DFT results

Task: estimate the DFT (PBE) result for Zn substituting for Ge in Ti2SiGe (P2/m) (under +1.5% of biaxial strain in the (001) plane (on the ordered crystal's own axes), 1 in 6) (remark: doubtful: it includes the strain energy of another functional's geometry).
Answer: ΔE_sub 0.21 eV

Q: What does DFT (PBEsol) give for S_{P} in zinc germanium phosphide (P-4m2) (1 in 16)?
A: The ΔE_sub is -0.06 eV.

Task: estimate the SCAN result for Zr_{Hf} in α-hafnium (1 in 36) (remark: doubtful: it includes the strain energy of another functional's geometry).
Answer: ΔE_sub 0.02 eV

Q: What does DFT (PBE) give for Y_{Zr} (site 1 of 2) in HfZr3O8 (Amm2) (1 in 6)?
A: The ΔE_sub is 2.06 eV.

Task: estimate the DFT (PBEsol) result for O_{N} in NbW2CN2 (P-6m2) (1 in 8).
Answer: ΔE_sub 0.06 eV

Q: What does DFT (PBEsol) give for Sb substituting for As in zinc-blende GaAs (F-43m) (1 in 16) (remark: doubtful)?
A: The ΔE_sub is 0.51 eV.

Q: What does SCAN give for Mg_{Al} (site 1 of 7) in Al7P2As5 (R3m) (1 in 21) (remark: doubtful: it includes the strain energy of another functional's geometry)?
A: The ΔE_sub is 1.01 eV.

Q: What does PET-OMat-S (machine-learned potential) give for Ge_{Al} in ThAl2 (Fd-3m) (1 in 16)?
A: The ΔE_sub is 0.04 eV.

Q: What does DFT (PBEsol) give for Sn_{Ga} in In3GaN4 (P3m1) (1 in 4)?
A: The ΔE_sub is 1.05 eV.

Q: What does PET-OMat-S+D3(BJ) (machine-learned potential) give for Al_{Si} (site 3 of 3) in HfSiC2 (P3m1) (1 in 9)?
A: The ΔE_sub is 0.67 eV.

Q: What does r2SCAN meta-GGA give for Ga_{Si} in MoGeSi (I4mm) (1 in 9)?
A: The ΔE_sub is 0.38 eV.

Task: estimate the DFT (PBE) result for Hg_{Al} (site 1 of 2) in GaAl2Sb3 (P3m1) (1 in 8).
Answer: ΔE_sub 0.96 eV

Task: estimate the r2SCAN meta-GGA result for Pt_{Ni} in nickel monosilicide (Pmmn) (1 in 16).
Answer: ΔE_sub -0.02 eV

Task: estimate the DFT (PBE) result for Zn_{Al} (site 4 of 4) in InAl2Sb3 (P1) (1 in 8).
Answer: ΔE_sub 0.52 eV

Q: What does DFT (PBEsol) give for V substituting for Ti in TiSiC2 (P3m1) (1 in 9) (remark: doubtful)?
A: The ΔE_sub is 0.94 eV.

Q: What does r2SCAN meta-GGA give for Cl_{S} in CdZn3SeSTe2 (Cm) (1 in 4)?
A: The ΔE_sub is 1.12 eV.